Relaxed structures from a DFT study of the etch step (*C)3Si(OH) + H2O(g) + H2O(g) → (*C)2Si(OH)2 + *CH + H2O(g) (H2O breaking the Si-C back bond, with a second H2O as the proton's relay) on 4H-SiC(0001), with one H on each top Si atom

They can include metastable forms, forms that only their symmetry keeps from distorting, and reference structures, such as a clean host or a free molecule. Many lattices were held, and may come from another functional. Learned potentials proposed many of the starting structures, and made any amorphous part.

A slab (48 C, 28 H, 3 O and 48 Si atoms), relaxed in r2SCAN+rVV10 with the first 36 atoms held:
127
Lattice="10.6518 0 0 -5.3259 9.2248 0 0 0 27.5" pbc="T T F"
H 0 0 6
H 5.326 0 6
H 2.663 1.537 6
H 7.989 1.537 6
H 0 3.075 6
H 5.326 3.075 6
H -2.663 4.612 6
H 2.663 4.612 6
H 0 6.15 6
H 5.326 6.15 6
H -2.663 7.687 6
H 2.663 7.687 6
C 0 0 7.098
C 5.326 0 7.098
C 2.663 1.537 7.098
C 7.989 1.537 7.098
C 0 3.075 7.098
C 5.326 3.075 7.098
C -2.663 4.612 7.098
C 2.663 4.612 7.098
C 0 6.15 7.098
C 5.326 6.15 7.098
C -2.663 7.687 7.098
C 2.663 7.687 7.098
Si 3.551 0 7.729
Si 8.877 0 7.729
Si 0.888 1.537 7.729
Si 6.214 1.537 7.729
Si -1.775 3.075 7.729
Si 3.551 3.075 7.729
Si 0.888 4.612 7.729
Si 6.213 4.612 7.729
Si -1.775 6.15 7.729
Si 3.551 6.15 7.729
Si -4.438 7.687 7.729
Si 0.888 7.687 7.729
C 0.88 1.547 9.618
C 6.213 1.535 9.607
C -1.777 3.079 9.622
C 3.546 3.074 9.598
C 0.888 4.616 9.62
C 6.219 4.613 9.622
C -1.777 6.147 9.627
C 3.562 6.148 9.618
C -4.435 7.69 9.62
C 0.887 7.682 9.618
C -1.779 9.222 9.618
C 3.553 9.22 9.599
Si 10.648 0.005 10.236
Si 2.658 1.542 10.232
Si 7.994 1.528 10.223
Si 5.315 3.074 10.222
Si 2.669 4.611 10.236
Si 2.669 7.686 10.231
Si -0.001 9.222 10.238
Si -0.006 3.089 10.261
Si -2.662 4.613 10.273
Si -0.005 6.146 10.26
Si 5.34 6.151 10.259
Si -2.663 7.682 10.26
C 5.326 0 12.116
C 10.644 0.011 12.113
C 2.654 1.548 12.104
C 7.997 1.514 12.086
C 5.301 3.07 12.085
C 2.676 4.61 12.112
C 2.676 7.685 12.103
C -0.011 3.101 12.161
C 7.98 4.595 12.187
C -0.006 6.147 12.156
C 5.352 6.153 12.157
C -2.662 7.68 12.156
Si 1.766 0.017 12.729
Si 4.425 1.536 12.736
Si 7.065 3.013 12.692
Si 1.796 6.151 12.729
Si 1.781 9.213 12.737
Si -0.892 1.55 12.758
Si 1.775 3.087 12.757
Si 4.451 4.614 12.757
Si -3.528 6.138 12.849
Si -0.879 7.699 12.779
Si 4.449 7.693 12.755
Si -0.907 4.63 12.856
C 6.993 2.893 14.534
C 1.754 0.066 14.591
C 4.411 1.536 14.617
C 1.779 3.11 14.648
C 1.847 6.166 14.585
C 4.468 7.708 14.644
C 1.787 9.203 14.621
C -0.892 1.575 14.653
H 7.525 3.819 14.687
C 4.471 4.626 14.652
C -0.867 7.721 14.678
C -0.858 4.689 14.816
C -3.503 6.204 14.805
Si 0.007 0.033 15.245
Si 2.652 1.567 15.238
Si 2.689 4.638 15.246
Si 2.696 7.692 15.237
Si 5.344 0.034 15.253
Si 7.984 1.5 15.26
Si 0.012 3.096 15.311
Si 5.29 3.05 15.262
Si 0.137 6.235 15.297
Si 5.336 6.169 15.31
Si -2.658 7.832 15.27
Si -2.377 5.107 15.875
H 0.042 0.023 16.735
H 5.363 0.074 16.742
H 7.974 1.425 16.741
H 2.646 1.539 16.729
H 5.218 2.993 16.74
H 2.666 4.666 16.737
H 0.467 6.324 16.735
H 2.683 7.676 16.727
H -2.757 8.129 16.727
H 0.068 3.004 16.801
O 7.575 3.973 16.832
H 5.236 6.181 16.798
O -1.739 6.044 17.11
H -2.379 6.574 17.597
H 7.916 3.989 17.753
H -1.157 4.812 18.726
O -1.72 4.19 19.209
H -1.151 3.448 19.438

A slab (48 C, 28 H, 3 O and 48 Si atoms), relaxed in r2SCAN+rVV10 with the first 36 atoms held:
127
Lattice="10.6518 0 0 -5.3259 9.2248 0 0 0 27.5" pbc="T T F"
H 0 0 6
H 5.326 0 6
H 2.663 1.537 6
H 7.989 1.537 6
H 0 3.075 6
H 5.326 3.075 6
H -2.663 4.612 6
H 2.663 4.612 6
H 0 6.15 6
H 5.326 6.15 6
H -2.663 7.687 6
H 2.663 7.687 6
C 0 0 7.098
C 5.326 0 7.098
C 2.663 1.537 7.098
C 7.989 1.537 7.098
C 0 3.075 7.098
C 5.326 3.075 7.098
C -2.663 4.612 7.098
C 2.663 4.612 7.098
C 0 6.15 7.098
C 5.326 6.15 7.098
C -2.663 7.687 7.098
C 2.663 7.687 7.098
Si 3.551 0 7.729
Si 8.877 0 7.729
Si 0.888 1.537 7.729
Si 6.214 1.537 7.729
Si -1.775 3.075 7.729
Si 3.551 3.075 7.729
Si 0.888 4.612 7.729
Si 6.213 4.612 7.729
Si -1.775 6.15 7.729
Si 3.551 6.15 7.729
Si -4.438 7.687 7.729
Si 0.888 7.687 7.729
C 3.551 0 9.615
C 8.877 0 9.615
C 0.888 1.538 9.615
C 6.214 1.537 9.615
C -1.775 3.075 9.615
C 3.551 3.075 9.615
C 0.888 4.612 9.615
C 6.214 4.613 9.615
C -1.775 6.15 9.615
C 3.551 6.15 9.615
C -4.438 7.688 9.615
C 0.888 7.687 9.615
Si 0 0.001 10.244
Si 5.326 0 10.244
Si 2.663 1.538 10.243
Si 7.989 1.538 10.244
Si 0 3.075 10.244
Si 5.326 3.075 10.243
Si -2.663 4.612 10.245
Si 2.663 4.612 10.243
Si 0 6.15 10.244
Si 5.326 6.15 10.243
Si -2.663 7.687 10.244
Si 2.663 7.688 10.243
C 0 0.002 12.126
C 5.325 0 12.126
C 2.663 1.538 12.125
C 7.989 1.538 12.127
C 0.001 3.076 12.127
C 5.327 3.075 12.126
C -2.662 4.612 12.127
C 2.664 4.613 12.124
C 0 6.15 12.126
C 5.326 6.151 12.125
C -2.663 7.687 12.126
C 2.663 7.688 12.125
Si 1.775 0.001 12.759
Si 7.101 0 12.76
Si -0.888 1.539 12.763
Si 4.439 1.538 12.759
Si 1.776 3.075 12.759
Si 7.102 3.075 12.764
Si -0.887 4.612 12.764
Si 4.439 4.612 12.758
Si -3.55 6.149 12.762
Si 1.776 6.15 12.758
Si -0.888 7.687 12.76
Si 4.438 7.689 12.757
C 1.777 3.075 14.649
C 4.438 4.613 14.65
C 1.776 6.15 14.649
C 4.438 7.689 14.648
C 1.775 0.001 14.65
C 7.101 0 14.65
C -0.887 1.539 14.657
C 4.439 1.537 14.652
C 7.103 3.079 14.655
C -0.889 4.612 14.655
C 7.103 6.144 14.655
C -0.889 7.687 14.653
Si 0 0 15.269
Si 5.327 0 15.268
Si 2.663 1.539 15.267
Si 7.988 1.538 15.276
Si 0.002 3.076 15.277
Si 5.327 3.076 15.267
Si -2.656 4.61 15.28
Si 2.663 4.612 15.266
Si 0.001 6.149 15.266
Si 5.325 6.152 15.256
Si -2.665 7.687 15.266
Si 2.663 7.688 15.265
H 5.311 6.164 16.748
H 2.663 1.537 16.757
H 7.982 1.515 16.763
H 0.029 3.069 16.763
H 5.318 3.077 16.758
H 2.665 4.613 16.757
H 0.027 6.164 16.757
H -2.669 7.705 16.758
H 2.666 7.686 16.756
H 0 9.223 16.759
H 5.33 9.213 16.76
O -2.531 4.61 16.907
H 7.348 4.572 17.533
H -1.664 5.72 18.344
H 5.675 5.289 18.875
O 6.474 4.758 18.951
O -1.8 6.074 19.238
H -1.611 7.014 19.168
H 7.157 5.353 19.326

A slab (48 C, 28 H, 3 O and 48 Si atoms), relaxed in r2SCAN+rVV10 with the first 36 atoms held:
127
Lattice="10.6518 0 0 -5.3259 9.2248 0 0 0 27.5" pbc="T T F"
H 0 0 6
H 5.326 0 6
H 2.663 1.537 6
H 7.989 1.537 6
H 0 3.075 6
H 5.326 3.075 6
H -2.663 4.612 6
H 2.663 4.612 6
H 0 6.15 6
H 5.326 6.15 6
H -2.663 7.687 6
H 2.663 7.687 6
C 0 0 7.098
C 5.326 0 7.098
C 2.663 1.537 7.098
C 7.989 1.537 7.098
C 0 3.075 7.098
C 5.326 3.075 7.098
C -2.663 4.612 7.098
C 2.663 4.612 7.098
C 0 6.15 7.098
C 5.326 6.15 7.098
C -2.663 7.687 7.098
C 2.663 7.687 7.098
Si 3.551 0 7.729
Si 8.877 0 7.729
Si 0.888 1.537 7.729
Si 6.214 1.537 7.729
Si -1.775 3.075 7.729
Si 3.551 3.075 7.729
Si 0.888 4.612 7.729
Si 6.213 4.612 7.729
Si -1.775 6.15 7.729
Si 3.551 6.15 7.729
Si -4.438 7.687 7.729
Si 0.888 7.687 7.729
C 3.55 0 9.615
C 8.877 0 9.615
C 0.887 1.538 9.615
C 6.214 1.537 9.615
C -1.775 3.075 9.616
C 3.551 3.075 9.615
C 0.887 4.612 9.615
C 6.214 4.613 9.615
C 3.551 6.15 9.615
C -1.775 6.15 9.616
C -4.438 7.688 9.616
C 0.888 7.687 9.615
Si 0 0.001 10.245
Si 2.663 1.537 10.242
Si 7.989 1.538 10.244
Si -0.001 3.076 10.245
Si 5.326 3.075 10.242
Si -2.663 4.613 10.246
Si 2.663 4.613 10.242
Si 0 6.149 10.245
Si 5.327 6.151 10.244
Si -2.663 7.687 10.245
Si 2.663 7.687 10.243
Si 0 9.224 10.243
C -0.001 0.001 12.128
C 2.662 1.537 12.124
C 7.989 1.538 12.126
C 0 3.076 12.128
C 5.326 3.075 12.124
C -2.662 4.613 12.127
C 2.663 4.613 12.123
C 0 6.149 12.127
C 5.327 6.151 12.126
C -2.664 7.687 12.128
C 2.664 7.687 12.126
C 0 9.223 12.125
Si 1.775 0 12.76
Si 7.102 0 12.757
Si -0.888 1.539 12.764
Si 4.438 1.537 12.752
Si 1.775 3.076 12.758
Si 7.102 3.077 12.762
Si -0.888 4.613 12.768
Si 4.438 4.615 12.755
Si -3.55 6.148 12.768
Si 1.775 6.15 12.76
Si -0.889 7.685 12.761
Si 4.439 7.687 12.761
C 7.102 0 14.649
C 4.437 1.536 14.645
C 1.776 3.075 14.648
C 4.438 4.615 14.645
C 1.774 0 14.653
C -0.89 1.539 14.658
C 7.103 3.079 14.651
C -0.891 4.613 14.658
C -3.547 6.143 14.659
C 1.776 6.149 14.651
C -0.888 7.686 14.657
C 4.439 7.688 14.653
Si 5.327 -0.001 15.249
Si 5.326 3.078 15.248
Si 10.65 0.001 15.271
Si 2.662 1.538 15.253
Si 7.985 1.54 15.271
Si 0 3.078 15.277
Si -2.657 4.608 15.297
Si 2.665 4.612 15.263
Si 0.001 6.147 15.277
Si 5.328 6.149 15.272
Si -2.665 7.684 15.276
Si 2.664 7.686 15.267
H 5.329 0.005 16.749
H 5.303 3.071 16.733
H 2.673 1.542 16.751
H 7.969 1.517 16.761
H 0.036 3.064 16.764
H 2.67 4.604 16.755
H 5.313 6.146 16.76
H 0.029 6.163 16.764
H -2.665 7.715 16.764
H 2.66 7.691 16.758
H -5.323 9.222 16.762
O -2.528 4.6 16.913
H 7.41 4.392 17.564
H 5.133 1.119 18.421
H 3.938 2.026 18.652
H 5.847 3.274 18.926
O 6.371 4.101 18.868
O 4.804 1.807 19.015
H 6.811 4.19 19.718

A slab (48 C, 28 H, 3 O and 48 Si atoms), relaxed in r2SCAN+rVV10 with the first 36 atoms held:
127
Lattice="10.6518 0 0 -5.3259 9.2248 0 0 0 27.5" pbc="T T F"
H 0 0 6
H 5.326 0 6
H 2.663 1.537 6
H 7.989 1.537 6
H 0 3.075 6
H 5.326 3.075 6
H -2.663 4.612 6
H 2.663 4.612 6
H 0 6.15 6
H 5.326 6.15 6
H -2.663 7.687 6
H 2.663 7.687 6
C 0 0 7.098
C 5.326 0 7.098
C 2.663 1.537 7.098
C 7.989 1.537 7.098
C 0 3.075 7.098
C 5.326 3.075 7.098
C -2.663 4.612 7.098
C 2.663 4.612 7.098
C 0 6.15 7.098
C 5.326 6.15 7.098
C -2.663 7.687 7.098
C 2.663 7.687 7.098
Si 3.551 0 7.729
Si 8.877 0 7.729
Si 0.888 1.537 7.729
Si 6.214 1.537 7.729
Si -1.775 3.075 7.729
Si 3.551 3.075 7.729
Si 0.888 4.612 7.729
Si 6.213 4.612 7.729
Si -1.775 6.15 7.729
Si 3.551 6.15 7.729
Si -4.438 7.687 7.729
Si 0.888 7.687 7.729
C 3.551 0 9.615
C 8.877 0 9.615
C 0.888 1.538 9.615
C 6.214 1.537 9.615
C -1.775 3.075 9.615
C 3.551 3.075 9.615
C 0.887 4.613 9.615
C 6.214 4.612 9.615
C -1.775 6.15 9.616
C 3.551 6.15 9.615
C -4.438 7.688 9.615
C 0.887 7.687 9.615
Si 0 0.001 10.243
Si 5.326 -0.001 10.244
Si 2.663 1.537 10.243
Si 7.989 1.538 10.244
Si 0 3.075 10.244
Si 5.327 3.075 10.243
Si -2.663 4.612 10.245
Si 2.663 4.613 10.242
Si 0 6.15 10.245
Si 5.326 6.15 10.243
Si -2.663 7.687 10.244
Si 2.663 7.687 10.243
C 0 0.002 12.125
C 2.663 1.537 12.124
C 7.988 1.538 12.127
C 0 3.076 12.127
C 5.327 3.074 12.125
C -2.662 4.612 12.127
C 2.663 4.613 12.123
C 0 6.15 12.127
C 5.326 6.15 12.125
C -2.663 7.687 12.127
C 2.662 7.687 12.124
C -0.001 9.223 12.126
Si 1.775 0 12.759
Si 7.101 0 12.76
Si -0.888 1.539 12.762
Si 4.438 1.536 12.757
Si 1.776 3.075 12.759
Si 7.102 3.076 12.763
Si -0.887 4.613 12.766
Si 4.438 4.612 12.755
Si -3.55 6.149 12.762
Si 1.775 6.15 12.76
Si -0.888 7.686 12.764
Si 4.438 7.689 12.756
C 7.101 0 14.65
C 4.438 1.536 14.649
C 1.776 3.076 14.648
C 4.438 4.612 14.646
C 4.438 7.689 14.647
C 1.775 0.001 14.65
C -0.889 1.539 14.655
C 7.103 3.081 14.657
C -0.89 4.612 14.656
C -3.548 6.145 14.653
C 1.776 6.15 14.65
C -0.889 7.686 14.657
Si 0 0.001 15.26
Si 2.662 1.539 15.265
Si 7.987 1.538 15.273
Si 0.002 3.077 15.277
Si 5.325 3.074 15.252
Si -2.655 4.614 15.285
Si 2.662 4.613 15.263
Si 0.001 6.148 15.279
Si 5.327 6.151 15.252
Si -2.665 7.686 15.274
Si 2.662 7.688 15.266
Si 0.001 9.223 15.269
H 5.308 3.068 16.747
H 5.312 6.153 16.742
H 5.329 0.007 16.76
H 2.667 1.542 16.756
H 7.982 1.514 16.762
H 0.031 3.064 16.763
H 2.673 4.61 16.756
H 0.03 6.16 16.765
H -2.678 7.707 16.763
H 2.671 7.689 16.757
H 5.326 9.218 16.754
O -2.52 4.615 16.909
H 7.379 4.654 17.527
H 4.711 7.893 18.485
H 5.375 4.218 18.676
O 6.159 4.752 18.856
H 5.332 6.615 19.034
O 4.767 7.358 19.283
H 6.481 4.459 19.716

A slab (48 C, 28 H, 3 O and 48 Si atoms), relaxed in r2SCAN+rVV10 with the first 36 atoms held:
127
Lattice="10.6518 0 0 -5.3259 9.2248 0 0 0 27.5" pbc="T T F"
H 0 0 6
H 5.326 0 6
H 2.663 1.537 6
H 7.989 1.537 6
H 0 3.075 6
H 5.326 3.075 6
H -2.663 4.612 6
H 2.663 4.612 6
H 0 6.15 6
H 5.326 6.15 6
H -2.663 7.687 6
H 2.663 7.687 6
C 0 0 7.098
C 5.326 0 7.098
C 2.663 1.537 7.098
C 7.989 1.537 7.098
C 0 3.075 7.098
C 5.326 3.075 7.098
C -2.663 4.612 7.098
C 2.663 4.612 7.098
C 0 6.15 7.098
C 5.326 6.15 7.098
C -2.663 7.687 7.098
C 2.663 7.687 7.098
Si 3.551 0 7.729
Si 8.877 0 7.729
Si 0.888 1.537 7.729
Si 6.214 1.537 7.729
Si -1.775 3.075 7.729
Si 3.551 3.075 7.729
Si 0.888 4.612 7.729
Si 6.213 4.612 7.729
Si -1.775 6.15 7.729
Si 3.551 6.15 7.729
Si -4.438 7.687 7.729
Si 0.888 7.687 7.729
C 3.551 0 9.614
C 8.876 0 9.616
C 0.888 1.537 9.615
C 6.214 1.538 9.615
C -1.775 3.075 9.615
C 3.551 3.075 9.615
C 0.888 4.612 9.615
C 6.214 4.613 9.615
C -1.775 6.15 9.615
C 3.551 6.15 9.615
C -4.438 7.688 9.615
C 0.888 7.687 9.615
Si 0 0 10.244
Si 5.326 0 10.243
Si 2.663 1.537 10.243
Si 7.989 1.538 10.244
Si 0 3.075 10.243
Si 5.326 3.075 10.244
Si -2.663 4.612 10.243
Si 2.664 4.613 10.244
Si 0.001 6.15 10.243
Si 5.326 6.15 10.244
Si -2.663 7.688 10.243
Si 2.663 7.687 10.244
C -0.001 0.001 12.126
C 5.326 -0.001 12.124
C 2.663 1.537 12.124
C 7.988 1.538 12.128
C 0 3.075 12.125
C 5.326 3.075 12.126
C -2.663 4.612 12.126
C 2.664 4.613 12.125
C 0.001 6.15 12.125
C 5.326 6.15 12.126
C -2.663 7.687 12.125
C 2.663 7.687 12.126
Si 1.775 0 12.76
Si -0.888 1.538 12.762
Si 4.438 1.537 12.757
Si 1.777 3.075 12.759
Si 7.1 3.075 12.762
Si -0.886 4.612 12.757
Si 4.438 4.613 12.762
Si 1.777 6.15 12.761
Si -3.551 6.15 12.759
Si -0.887 7.688 12.757
Si 4.438 7.687 12.762
Si 1.775 9.224 12.76
C 7.102 0 14.649
C 4.438 1.536 14.646
C 1.776 3.074 14.646
C 1.776 -0.001 14.652
C -0.888 1.538 14.655
C 7.102 3.079 14.66
C -0.889 4.612 14.65
C 4.438 4.613 14.653
C -3.546 6.144 14.651
C 1.777 6.149 14.653
C -0.887 7.688 14.65
C 4.439 7.686 14.651
Si 5.328 0.002 15.265
Si 2.664 1.539 15.268
Si 7.989 1.534 15.274
Si 0.005 3.073 15.267
Si 5.32 3.073 15.265
Si -2.659 4.609 15.251
Si 2.663 4.61 15.281
Si 5.327 6.15 15.277
Si 0.003 6.152 15.257
Si -2.663 7.686 15.265
Si 2.664 7.688 15.278
Si 5.326 9.222 15.272
H 5.326 0.009 16.757
H 2.669 1.547 16.759
H 7.984 1.511 16.763
H 0.016 3.079 16.757
H 5.303 3.052 16.753
H 2.656 4.601 16.765
H -0.011 6.147 16.752
H 5.328 6.161 16.762
H -2.658 7.686 16.756
H 2.661 7.691 16.764
H -5.323 9.223 16.761
O 7.974 4.547 16.915
H -1.951 4.979 17.377
H 6.656 4.409 18.271
O 3.609 5.74 18.949
H 4.478 5.296 18.973
O 6.097 4.395 19.066
H 5.925 3.463 19.227
H 3.616 6.308 19.725
